{"compound": "Al8SbAs7", "space_group": "F-43m", "method": "DFT (r2SCAN)", "average phonon frequency of the Al atoms [cm^-1]": 298, "average phonon frequency of the Sb atoms [cm^-1]": 134, "average phonon frequency of the As atoms [cm^-1]": 173}
{"compound": "Mn3Ag2S6", "space_group": "C2/m", "method": "DFT (r2SCAN)", "average phonon frequency of the Ag atoms [cm^-1]": 71, "average phonon frequency of the Mn atoms [cm^-1]": 192, "average phonon frequency of the S atoms [cm^-1]": 220}
{"compound": "Al2Ba3F12", "space_group": "Pnnm", "method": "DFT (r2SCAN)", "average phonon frequency of the Ba atoms [cm^-1]": 99, "average phonon frequency of the Al atoms [cm^-1]": 472, "average phonon frequency of the F atoms [cm^-1]": 298}
{"compound": "V3Ta2Si", "space_group": "P6_3/mmc", "method": "DFT (r2SCAN)", "average phonon frequency of the Ta atoms [cm^-1]": 122, "average phonon frequency of the V atoms [cm^-1]": 235, "average phonon frequency of the Si atoms [cm^-1]": 297}
{"compound": "alpha-gallium orthophosphate", "space_group": "P3_121", "method": "DFT (r2SCAN)", "average phonon frequency of the Ga atoms [cm^-1]": 252, "average phonon frequency of the P atoms [cm^-1]": 654, "average phonon frequency of the O atoms [cm^-1]": 532}
{"compound": "CuTlSe", "space_group": "P4/nmm", "method": "r2SCAN+rVV10", "average phonon frequency of the Tl atoms [cm^-1]": 45, "average phonon frequency of the Cu atoms [cm^-1]": 85, "average phonon frequency of the Se atoms [cm^-1]": 122}
{"compound": "TiCr2Sr3O9", "space_group": "C2", "method": "r2SCAN+U", "average phonon frequency of the Sr atoms [cm^-1]": 134, "average phonon frequency of the Cr atoms [cm^-1]": 320, "average phonon frequency of the Ti atoms [cm^-1]": 307, "average phonon frequency of the O atoms [cm^-1]": 406}
{"compound": "half-Heusler yttrium palladium bismuthide", "space_group": "F-43m", "method": "DFT (r2SCAN)", "average phonon frequency of the Y atoms [cm^-1]": 142, "average phonon frequency of the Pd atoms [cm^-1]": 114, "average phonon frequency of the Bi atoms [cm^-1]": 94}
{"compound": "ReLi5N4", "space_group": "Pmmn", "method": "DFT (r2SCAN)", "average phonon frequency of the Li atoms [cm^-1]": 403, "average phonon frequency of the Re atoms [cm^-1]": 206, "average phonon frequency of the N atoms [cm^-1]": 527}
{"compound": "EuCuAs", "space_group": "P63/mmc", "method": "DFT (r2SCAN)", "average phonon frequency of the Eu atoms [cm^-1]": 88, "average phonon frequency of the Cu atoms [cm^-1]": 141, "average phonon frequency of the As atoms [cm^-1]": 155}
{"compound": "Ga3CuAs2Se2", "space_group": "P-4m2", "method": "DFT (r2SCAN)", "phonon band center [cm^-1]": 168, "TD derived from the average phonon frequency [K]": 322, "largest phonon DOS gap [cm^-1]": 0, "ZPE [meV/atom]": 31.2, "cV(298 K) [kJ/(kg K)]": 0.323}
{"compound": "Rh2SrB2", "space_group": "Fddd", "method": "DFT (r2SCAN)", "average phonon frequency of the Sr atoms [cm^-1]": 126, "average phonon frequency of the Rh atoms [cm^-1]": 188, "average phonon frequency of the B atoms [cm^-1]": 488}